formula & symmetry & case & functional & energy measured from that of the Cm ordering with an unlike-pair fraction of 52% [meV atom⁻¹] \\
\hline
Ga7P4Sb3 & Cm & Cm order with 33% unlike pairs & DFT-PBE & 0.959 \\